We ran r2SCAN on PdSe (space group P42/m) and found that its magnetization M is 0.00 μB/atom.
We ran r2SCAN on LaRuSn3 (space group Pm-3n) and found that its magnetization M is 0.00 μB/atom.
When Ni2Cu2H3 (space group Cmmm) is calculated with r2SCAN, the magnetization M is 0.00 μB/atom.
When MnFe5Si2 (space group P4/mmm) is calculated with r2SCAN, the magnetization M is 0.00 μB/atom.
When GeW2O6 (space group P21/c) is calculated with r2SCAN+U, the magnetization M is 0.00 μB/atom.
When TiRe2Al (space group Fm-3m) is calculated with r2SCAN, the magnetization M is 0.00 μB/atom.
We ran r2SCANh on LaTiTaO6 (space group P312) and found that its magnetization M is 0.00 μB/atom.
When HfFe6Sn6 (space group P6/mmm) is calculated with r2SCAN, the magnetization M is 0.00 μB/atom.